First-principles data

According to r2SCAN-D4//ωB97X-D3(BJ), the gas-phase electron-impact dissociative ionization e + OsI3 → OsI2⁺ + I + 2e (remark: not checked against measurements) has a thermochemical reaction threshold ΔE(0 K) of 10.73 eV. At the PBE0-D3(BJ)//ωB97X-D3(BJ) level, the gas-phase dissociative ionization e⁻ + CH2FCF3 → CF3CH2 + F⁺ + 2 e⁻ (parent molecule: 1,1,1,2-tetrafluoroethane) shows a thermochemical reaction threshold ΔE(0 K) of 22.01 eV. At the ωB97M-V//ωB97X-D3(BJ) level, the gas-phase dissociative ionization e⁻ + InH2(SMe) → InH(SMe)⁺ + H + 2 e⁻ (remark: not checked against measurements) shows a thermochemical reaction threshold ΔE(0 K) of 9.70 eV. At the B2GP-PLYP-D3(BJ)//ωB97X-D3(BJ) level, the gas-phase ion-pair formation e⁻ + Si(OMe)2 → Si(OMe)⁺ + OCH3⁻ + e⁻ (remark: not checked against measurements) shows a thermochemical reaction threshold ΔE(0 K) of 9.42 eV. According to ωB97M-V//ωB97X-D3(BJ), the ionizing collision of an electron with a free NOI molecule producing NI + O⁺ + 2e (remark: not checked against measurements) has a thermochemical reaction threshold ΔE(0 K) of 19.22 eV. At the B2GP-PLYP-D3(BJ)//ωB97X-D3(BJ) level, the gas-phase dissociative electron attachment e⁻ + InMe2Br → InMeBr⁻ + CH3 (remark: not checked against measurements) shows a thermochemical reaction threshold ΔE(0 K) of 0.41 eV. At the r2SCAN-D4//ωB97X-D3(BJ) level, the gas-phase dissociative electron attachment e⁻ + SbEt3 → SbEt2 + C2H5⁻ (remark: not checked against measurements) shows a thermochemical reaction threshold ΔE(0 K) of 2.56 eV. At the PBE0-D3(BJ)//ωB97X-D3(BJ) level, the gas-phase dissociative ionization e⁻ + ZnMe(OSiH3) → Zn(OSiH3) + CH3⁺ + 2 e⁻ (remark: not checked against measurements) shows a thermochemical reaction threshold ΔE(0 K) of 13.18 eV. At the B2GP-PLYP-D3(BJ)//ωB97X-D3(BJ) level, the gas-phase dissociative ionization e⁻ + Ir(hfac)(cod) → Ir(cod) + hfac⁺ (rearranged) + 2 e⁻ (cod: 1,5-cyclooctadiene, hfac: hexafluoroacetylacetonato) (remark: not checked against measurements) shows a thermochemical reaction threshold ΔE(0 K) of 15.68 eV. At the ωB97M-V//ωB97X-D3(BJ) level, the gas-phase ion-pair formation e⁻ + CH2=CF → CF⁺ + CH2⁻ + e⁻ (parent molecule: 1-fluorovinyl radical) (remark: not checked against measurements) shows a thermochemical reaction threshold ΔE(0 K) of 13.77 eV. At the ωB97M-V//ωB97X-D3(BJ) level, the gas-phase dissociative ionization e⁻ + BH2(iPr) → BH(iPr)⁺ (rearranged) + H + 2 e⁻ (remark: not checked against measurements) shows a thermochemical reaction threshold ΔE(0 K) of 10.96 eV. At the PBE0-D3(BJ)//ωB97X-D3(BJ) level, the reaction CF2=CH(g) + e⁻ → CF2C⁺(g) + H⁻(g) + e⁻ (parent molecule: 2,2-difluorovinyl radical) (remark: not checked against measurements) shows a thermochemical reaction threshold ΔE(0 K) of 14.63 eV. At the r2SCAN-D4//ωB97X-D3(BJ) level, the gas-phase dissociative ionization e⁻ + APTES → CH3CH2OSi(CH2CH2CH2)(OCH2CH3)2 + NH2⁺ + 2 e⁻ (parent molecule: (3-aminopropyl)triethoxysilane) (remark: not checked against measurements) shows a thermochemical reaction threshold ΔE(0 K) of 14.37 eV. At the CCSD(T)//ωB97X-D3(BJ) level, the gas-phase ion-pair formation e⁻ + SbCl2(NHMe) → SbCl(NHMe)⁺ + Cl⁻ + e⁻ (remark: not checked against measurements) shows a thermochemical reaction threshold ΔE(0 K) of 6.94 eV. According to PBE0-D3(BJ)//ωB97X-D3(BJ), the gas-phase dissociative ionization e⁻ + Ru(allyl)I(CO) → Ru(allyl)(CO) + I⁺ + 2 e⁻ (remark: not checked against measurements; includes a large, rough spin-orbit shift) has a thermochemical reaction threshold ΔE(0 K) of 13.28 eV. At the PBE0-D3(BJ)//ωB97X-D3(BJ) level, the gas-phase dissociative ionization e⁻ + Zr(MeCp)2Me → Zr(MeCp)Me⁺ + MeCp + 2 e⁻ (remark: not checked against measurements) shows a thermochemical reaction threshold ΔE(0 K) of 10.17 eV.